Simulation summary

According to TASK, near-interfacial V_O in an amorphous La2O3/SiO2 bilayer, both layers amorphous (4.0 Å deep in the a-La2O3 layer measured from interface 2, bonded to 4 La) (remark: one site in one model; not converged with the cell's size; the same calculation in HSE06 missed its lab check) has an effective correlation energy U (charge 0) of -0.12 eV and an effective correlation energy U (charge -1) of 0.52 eV.
At the harmonic transition-state theory on r2SCAN+rVV10//rev-vdW-DF2 level, cyclo[C(CH3)(O)CHCCCH](ads) → CH3C(O)CHCCCH(ads) on Rh(100) (remark: the same calculation in rev-vdW-DF2 missed its lab check on barriers) shows a log10 of the forward rate constant in s⁻¹ (200 °C) of 1.9, a log10 of the forward rate constant in s⁻¹ (300 °C) of 4.0, a log10 of the forward rate constant in s⁻¹ (400 °C) of 5.5 and a log10 of the backward rate constant in s⁻¹ (300 °C) of -4.6.
At the ωB97M-V//r2SCAN+rVV10 level, CF2 adsorption on the bare tetragonal-phase SrTiO3(001) slab, SrO termination (adsorbed as the whole molecule, 0.83 per square nanometre) (remark: not checked against measurements; partly dissociated, with a bond stretched by over 18%; the real surface's reconstruction is left out; at best metastable, as a reacted form is lower in r2SCAN+rVV10) shows an adsorption energy (negative if bound) of -2.88 eV.
According to LDA on r2SCAN+rVV10 geometries, a slab model of the orthorhombic Pca21 HfO2 (100) surface (free-standing, 6 cation layers) (polar axis [001], bare (1×2) slab, 1 Ba on Hf sites and 1 oxygen vacancy per 51 Å², dopants in the 2nd cation layer) (remark: the same calculation in r2SCAN+rVV10 missed its lab check; includes a lasting rearrangement of the host) has a segregation energy from the film's middle (negative if favorable) of -0.931 eV per Ba.
According to r2SCAN ΔSCF, an In atom (neighbours O at 2.11, 2.14, 2.18, 2.18, 2.43 and 2.58 Å; nearest metal Zn at 3.20 Å; 2.19 Å from the defect) at an O vacancy (charge +2; the missing O was bonded to 3 In and 1 Zn; nearest metals In at 2.2 Å, Zn at 2.4 Å, In at 2.4 Å, In at 2.5 Å and Zn at 2.8 Å) in a-In–Ga–Zn–O with cation ratio In:Ga:Zn = 2:1:3 (remark: not checked against measurements; a learned potential made the glass; without the cell's charged background, about 0.2 eV higher per unit of positive charge) has a core-level In 3d binding-energy shift (relative to its element's mean in the defect-free film) of 0.61 eV.
At the r2SCAN molecular dynamics level, the recoil ejection of O from the surface of fluorinated bixbyite Y2O3(111) (3.1 bridging F nm⁻²) (1.94 nm² slab at 0 K, O launched along the outward normal from 1.78 Å below the top atom, 4 bonds to substrate Y) (remark: not checked against measurements) shows an outward kinetic energy left to the O once it has escaped (estimated after a recoil of 12.23 eV) of 0.63 eV and an outward kinetic energy left to the O once it has escaped (estimated after a recoil of 14.09 eV) of 2.68 eV.
According to RPBE ΔSCF on r2SCAN+rVV10 geometries, a C atom (bonded to 3 H and N; one of 8 alike) of intact adsorbed Hf(NMe2)4 on adsorbate-free Pt(111) (areal coverage of 0.94 per square nanometer) (remark: not checked against measurements) has a core-level C 1s binding-energy shift (relative to C bonded to 3 H and N in gaseous Hf(NMe2)4, a mean over 8 such atoms, after adding the adsorbate-free surface's work function) of -0.71 eV.
According to r2SCAN-D4//ωB97X-D3(BJ), an intermediate of the gas-phase oxidative addition TaHCp2 + N2H4 → TaH(NH2)2Cp2 (total spin 1, having the pre-existing bonds as well as the new ones) (remark: not checked against measurements; strong spin-orbit coupling is left out) has an enthalpy at 298 K relative to the separated reactants of 57.6 kJ/mol.
At the DFT (PBEsol) level, Mg-substituted rocksalt BaO (2 Mg_Ba per 16-f.u. cell) (unstressed Cm phase, single quasi-random configuration, pseudocubic frame with a ≤ b ≤ c) (remark: the same calculation in r2SCAN+rVV10 missed its lab check; the cell is polar, so this may be a frozen ferroelectric's response) shows a soft-mode frequency along a of 114 cm-1, a soft-mode frequency along b of 114 cm-1, a soft-mode frequency along c of 106 cm-1, a soft-mode share of the ionic permittivity along a of 0.11, a soft-mode share of the ionic permittivity along b of 0.11 and a soft-mode share of the ionic permittivity along c of 0.16.
At the r2SCAN+rVV10 level, one adsorbed H atom on an Zn(0001) substrate shows a distance to the nearest Zn atom (at its lowest site) of 1.56 Å, a height above the clean surface's outermost atom (at its lowest site) of 2.43 Å, a Bader charge (at its lowest site) of -0.35 e and a magnitude of its Hirshfeld spin moment (at its lowest site) of 0.00 μB.
At the RPBE//rev-vdW-DF2 level, the reaction Al(dmap)(CH3)* → Al(dmap)* + CH3* on Al-terminated NiAl(100) (dmap: 1-dimethylamino-2-propoxide) (remark: no saddle was found on the path) shows an energy of the proposed path's top above the adsorbed reactant of 0.36 eV.
According to r2SCAN meta-GGA, an ordered alloy formed by replacing 1 out of every 16 Ru atoms with Re in Ru (P63/mmc, no. 194) (neutral Ru15Re supercell, space group P-6m2, uniaxial tension along [0001], all other stress components relaxed) has a volume change (at 1% tensile strain) of 0.5 %, a volume change (at 2.5% tensile strain) of 1.4 %, a volume change (at 5% tensile strain) of 3.0 %, a volume change (at 7.5% tensile strain) of 4.6 %, a volume change (at 8.8% tensile strain) of 5.5 % and a volume change (at 10% tensile strain) of 6.4 %.
At the r2SCAN with a full core hole level, an O atom (neighbours Ga at 1.83 Å (which has 4 O), Ga at 1.84 Å (5 O), Zn at 2.16 Å (6 O)) in amorphous Ga-Zn oxide (Ga:Zn = 2:1) (defect-free, quenched sample 1, 1 eV broadening, energy scale calibrated to ZnO's measured peak) (remark: not checked against measurements; a learned potential made the glass) shows a peak cross-section of the O K-edge absorption (1st of 3 peaks) of 1.10 Mb, a peak cross-section of the O K-edge absorption (2nd of 3 peaks) of 0.86 Mb and a peak cross-section of the O K-edge absorption (3rd of 3 peaks) of 0.42 Mb.
According to DFT (PBEsol), t-phase HfO2 (P42/nmc) with 6.25 cation % La filled layer by layer into adjacent cation planes stacked along [010] of the polar phase and compensating vacancies at 1.56% of the O positions (Hf30La2O63 cell at its equilibrium lattice parameters) (remark: the same calculation in r2SCAN+rVV10 missed its lab check; the tetragonal cell is distorted, and is tetragonal only on average) has a mean static permittivity (at fixed strain) of 31.7, a lowest principal static permittivity (at fixed strain) of 24.9, a middle principal static permittivity (at fixed strain) of 28.7 and a highest principal static permittivity (at fixed strain) of 41.5.
According to r2SCAN meta-GGA, an H atom (neighbours Ga at 1.68 Å (which has 4 O), Ga at 1.72 Å (4 O); nearest O at 2.47 and 2.51 Å) at an O vacancy with one H 3.6 Å away (charge -1; as H on metal; the missing O was bonded to 1 In and 2 Ga; the metals nearest to the vacant site are In at 1.5 Å, Ga at 1.7 Å, In at 2.5 Å, Ga at 3.0 Å and Ga at 3.3 Å) in amorphous indium-gallium oxide (1:2 In:Ga) (remark: such values missed their lab check, which had only other elements; a learned potential made the glass; metals trap two of the electrons, and in HSE06 such forms are almost never as stable as charge +1) has a quadrupole coupling C_Q of ²H of 0.088 MHz and a field-gradient asymmetry η of 0.18.
According to r2SCAN meta-GGA, P-doped ZnSe (F-43m, 6.25% of Se sites substituted, 1.4×10²¹ cm⁻³) (periodic dopants in charge state q = 0, undoped lattice parameters from r2SCAN) (remark: the same calculation in HSE06 missed its lab check) has a change from spin-orbit coupling in the optical effective mass (undoped host with as many holes in rigid bands) of 26 %.
At the r2SCAN on HSE06 geometries level, a nitrogen–carbon defect pair (N_O–C_O) in monoclinic ZrO2 (charge 0, spin 1/2, on the O site with 4 Zr at a mean 2.21 Å and the O site with 3 Zr at a mean 2.09 Å, about C1 symmetry, nucleus: N with 1 C at 1.41 Å and 3 Zr at 2.11 to 2.56 Å, part of the defect and with the most spin) (remark: this charge is never the stable one) shows a quadrupole coupling eQVzz/h of ¹⁴N of -2.64 MHz and a net spin on the atom (in its Voronoi cell) of 0.344 electrons.
At the r2SCAN+rVV10//rev-vdW-DF2 level, the dissociation of adsorbed Mo(CH2CHCHCH2)3 into adsorbed Mo(CH2CHCHCH2)2(CH2CHCCH2) and H on Mo(110) (remark: the same calculation in rev-vdW-DF2 missed its lab check; the barrier may be far too high, as the path may not begin at the reactant's lowest pose) shows an activation barrier from the adsorbed reactant of 1.00 eV.
According to r2SCAN meta-GGA, an extra Ar atom in amorphous WSi2 (in one cell, at the most stable site, with nearby atoms W 2.51, Si 2.82, Si 2.87 Å away, without zero-point energy) (remark: not checked against measurements; a site's energy may be too low, if the glass itself settled; a cell of the glass isn't fully settled; a most stable site has a host atom moved to another place, and a lower one may have been missed; a learned potential made the glass) has a solution energy at the most stable site (per atom, from Ar gas) of 5.02 eV.
At the RPBE on rescaled rev-vdW-DF2 geometries level, a layer of atomic O on the Si-terminated C49-TiSi2(021) surface (axes a < c < b, 4.9 O atoms/nm²) (remark: the same calculation in rev-vdW-DF2 missed its lab check on pure metals; the real surface would probably be partly covered by its own adatoms) shows a mean adsorption energy per O atom (O taken from gaseous H2O minus H2, negative if exothermic) of -0.94 eV.
At the r2SCAN meta-GGA level, an aluminum–aluminum defect pair (Al_Sc–Al_Sc) in cubic Sc2O3 (charge +1, C1 symmetry, atom: the defect's Al with the shorter distance to its nearest O, with 5 O as neighbours) shows an on-site force constant (stiffest axis, with all other atoms held) of 18.3 eV/Å², an on-site force constant (middle axis, with all other atoms held) of 15.1 eV/Å² and an on-site force constant (softest axis, with all other atoms held) of 13.3 eV/Å².
At the LAK on r2SCAN geometries level, an O atom (bonded to 3 Ga; 3.06 Å from the defect) at an O vacancy holding one H (charge +1; as H on metal; the missing O was bonded to 2 Ga and 1 Zn; nearest metals Ga at 1.7 Å, Zn at 2.0 Å, Ga at 2.5 Å, Ga at 2.8 Å and Ga at 3.2 Å) in amorphous gallium-zinc oxide (5:1 Ga:Zn) (remark: such values missed their lab check; a learned potential made the glass) shows a quadrupole coupling C_Q of ¹⁷O of 4.78 MHz.
According to PBEsol on HSE06 geometries, substitutional rhodium on the hafnium site in HfZrO4 (Pc, no. 7) (polar orthorhombic phase, Hf and Zr in alternate (001) planes, charge -2, spin 1/2, about C1 symmetry, nucleus: O with 1 Hf at 2.13 Å, 1 Rh at 2.13 Å and 2 Zr at 2.15 to 2.22 Å, 2.13 Å from the atom with the most spin) has an isotropic ¹⁷O hyperfine coupling a of -11.3 MHz, an axial ¹⁷O hyperfine coupling b (A∥ = a + 2b) of -2.13 MHz, a quadrupole coupling eQVzz/h of ¹⁷O of -2.26 MHz and a net spin on the atom (in its Voronoi cell) of 0.009 electrons.
At the CCSD(T)//ωB97X-D3(BJ) level, gaseous MoCl4(OH) (name: tetrachloro(hydroxo)molybdenum) (remark: not checked against measurements) shows an adiabatic ionization energy of 8.93 eV, a vertical electron affinity of 3.66 eV, an adiabatic electron affinity of 4.03 eV and an anion vertical detachment energy of 4.22 eV.